{"formula": "Co2Al2Ge", "sg": "P-3m1", "xc": "HSE12s", "electronic density of states near the Fermi level (within about 0.4 eV) [states/eV per atom]": 0.457}
{"formula": "GeSi6C (11-20) surface", "sg": "R3m", "case": "7.4 Å film", "xc": "r2SCAN+SOC", "work function [eV]": 5.06}
{"formula": "IrPt3Sb8", "sg": "R-3", "case": "neutral He interstitial, 24-atom cell", "xc": "rMS-RPBEl", "electronic density of states near the Fermi level (within about 0.4 eV) [states/eV per atom]": 0.362}
{"formula": "HfGe3O8", "sg": "C2/m", "case": "neutral hydrogen interstitial (H_i), 36-atom cell", "xc": "HSE06", "calculated widest band gap in the vicinity of the Fermi level [eV]": 3.900, "calculated ε(lowest unoccupied) − ε(highest occupied) [eV]": 0.000}
{"formula": "AuSnBi", "sg": "F-43m", "xc": "PET-OMAD-S (machine-learned potential)", "mean atomic volume [A^3/atom]": 26.8}
{"formula": "double perovskite Sr2AlTaO6", "sg": "Fm-3m", "case": "Hg substituting for Al, 1 in 4", "xc": "PBEsol", "remark": "doubtful: two programs disagree under PBEsol", "substitution energy E_sub [eV]": 10.29}
{"formula": "LaLu5N6", "sg": "C2/m", "xc": "HSE06", "remark": "doubtful: it includes the strain energy of another functional's geometry", "formation enthalpy [eV atom⁻¹]": -1.78}
{"formula": "In7GaSe8", "case": "neutral indium vacancy (VIn) (site 1 of 3) in a sheet, 32-atom cell", "xc": "PBEsol", "remark": "doubtful", "work function [eV]": 5.24}
{"formula": "PdNi2Si3", "sg": "P4mm", "xc": "PBEsol", "electronic density of states near the Fermi level (within about 0.4 eV) [states/eV per atom]": 0.301}
{"formula": "Ba2Au3Si", "sg": "Pmm2", "case": "substitutional gallium impurity at the gold site (GaAu) (next to 2 Si), 1 in 12", "xc": "SevenNet-l3i5 (machine-learned potential)", "substitution energy E_sub [eV]": 0.21}
{"formula": "WCo8", "sg": "I4/mmm", "xc": "HSE06", "net spin moment [μB per atom]": 1.67}
{"formula": "La2Fe3 (10-10) surface", "sg": "P-3m1", "case": "10.5 Å film", "xc": "MS-PBEl", "remark": "doubtful: it includes the strain energy of another functional's geometry", "surface energy per unit area [J/m^2]": 1.31}
{"formula": "CdZnS2", "case": "(110) film, about 10 Å thick ({21-30} on the underlying hexagonal axes), with Te for the outermost S", "xc": "HISS", "calculated lowest direct bandgap [eV]": 2.582}
{"formula": "Sc4PtZn2Ga", "sg": "R-3m", "case": "substitutional hafnium impurity at the scandium site (HfSc) (8-fold site), 1 in 16", "xc": "r2SCAN", "lattice constant a [Å]": 4.687, "c-axis lattice parameter [Å]": 22.91, "average bond length at the dopant site (8 nearest neighbors) [Å]": 2.842, "per-atom volume change ΔV/V0 [%]": -0.173}
{"formula": "CuIn4 (001) surface", "sg": "P4/nbm", "case": "11.5 Å film", "xc": "HSE06", "remark": "doubtful: it includes the strain energy of another functional's geometry", "surface energy per unit area [J/m^2]": 0.47}
{"formula": "Mo3VS6Se2", "sg": "Imm2", "xc": "rev-vdW-DF2", "remark": "doubtful", "electronic density of states near the Fermi level (within about 0.4 eV) [states/eV per atom]": 0.315}
{"formula": "MnTe2S6", "sg": "C2/m", "case": "neutral tellurium vacancy (VTe), 27-atom cell", "xc": "rVV10", "total spin moment ms of the cell [μB]": 7.003, "highest spin moment of any atom [μB]": 2.703}
{"formula": "PtS", "sg": "P42/m", "case": "Ru substituting for Pt (site 3 of 3), 6.25% Ru", "xc": "PBEsol", "calculated ε(lowest unoccupied) − ε(highest occupied) [eV]": 0.000}
{"formula": "Ga5AlN6", "sg": "Pm", "xc": "N12-SX", "calculated widest band gap in the vicinity of the Fermi level [eV]": 3.587, "calculated ε(lowest unoccupied) − ε(highest occupied) [eV]": 3.587}
{"formula": "L12 NbRu3", "sg": "Pm-3m", "case": "Cr substituting for Nb, 1 in 8", "xc": "PBEsol", "electronic density of states near the Fermi level (within about 0.4 eV) [states/eV per atom]": 1.055}
{"formula": "In5Te6", "sg": "C2/m", "case": "neutral tellurium vacancy (VTe) (site 1 of 2), 33-atom cell, In-rich", "xc": "PBEsol", "defect formation energy [eV]": 1.04}
{"formula": "Ca2Zn4Al3Sn", "sg": "C222", "xc": "SG4", "mean atomic volume [A^3/atom]": 19.5}
{"formula": "VCo2Si3", "sg": "R3m", "case": "substitutional nickel impurity at the cobalt site (Ni_Co) (next to 7 Si and 1 V), 1 in 8", "xc": "r2SCAN", "substitution energy E_sub [eV]": -0.33}
{"formula": "W2MoReS8", "sg": "Imm2", "case": "substitutional bismuth impurity at the tungsten site (BiW), 1 in 4", "xc": "HISS", "electronic density of states near the Fermi level (within about 0.4 eV) [states/eV per atom]": 0.230}